Simulation summary

- orthorhombic Co₅Pt₆Ni (0 0 1) in Immm, 16.9 Å slab: EAM (force field) surface energy 2.55 J/m²